Computed values

compound & space group & system & method & remark & principal ⁹¹Zr hyperfine value (smallest in size) [MHz] & principal ⁹¹Zr hyperfine value (middle in size) [MHz] & principal ⁹¹Zr hyperfine value (largest in size) [MHz] \\
\hline
monoclinic ZrO2 & P21/c & La on Zr's site next to Ti on Zr's site, charge 0, spin 1/2, about C1 symmetry, nucleus: Zr with 7 O at 2.01 to 2.35 Å, 2.16 Å from the atom with the most spin & HSE & a lower, rearranged state exists; the isotropic part is numerically unsure by about 3 MHz; the isotropic part lacks core polarization & 5.44 & 7.69 & 8.29 \\